Ga4Ru5Mo (#123) was studied in r²SCAN, where its σ_abs/V for a small spherical nanoparticle in water at λ = 400–700 nm equals 12 μm²/μm³ and its σ_abs/V for a small spherical nanoparticle in water at λ = 700–1350 nm equals 6.9 μm²/μm³.
Pt2BaB (#46) was studied in r²SCAN, where its σ_abs/V for a small spherical nanoparticle in water at λ = 400–700 nm equals 21 μm²/μm³ and its σ_abs/V for a small spherical nanoparticle in water at λ = 700–1350 nm equals 6.7 μm²/μm³.
Al3Zn13 (#38) was studied in r²SCAN, where its σ_abs/V for a small spherical nanoparticle in water at λ = 400–700 nm equals 3.6 μm²/μm³ and its σ_abs/V for a small spherical nanoparticle in water at λ = 700–1350 nm equals 1.6 μm²/μm³.
Within r²SCAN, La6RhPt5 (C2/m) is found to have a σ_abs/V for a small spherical nanoparticle in water at λ = 400–700 nm of 17 μm²/μm³ and a σ_abs/V for a small spherical nanoparticle in water at λ = 700–1350 nm of 5.3 μm²/μm³.
Ru2MgSc3 (#123) was studied in r²SCAN, where its σ_abs/V for a small spherical nanoparticle in water at λ = 400–700 nm equals 17 μm²/μm³ and its σ_abs/V for a small spherical nanoparticle in water at λ = 700–1350 nm equals 7.3 μm²/μm³.
SnTiNi2 (#194) was studied in r²SCAN, where its σ_abs/V for a small spherical nanoparticle in water at λ = 400–700 nm equals 10 μm²/μm³ and its σ_abs/V for a small spherical nanoparticle in water at λ = 700–1350 nm equals 4.0 μm²/μm³.
Be8Re3Ta (#156) was studied in r²SCAN, where its σ_abs/V for a small spherical nanoparticle in water at λ = 400–700 nm equals 11 μm²/μm³ and its σ_abs/V for a small spherical nanoparticle in water at λ = 700–1350 nm equals 4.8 μm²/μm³.
Within r²SCAN, Sn4Au3PtBa2 (#115) is found to have a σ_abs/V for a small spherical nanoparticle in water at λ = 400–700 nm of 23 μm²/μm³ and a σ_abs/V for a small spherical nanoparticle in water at λ = 700–1350 nm of 6.2 μm²/μm³.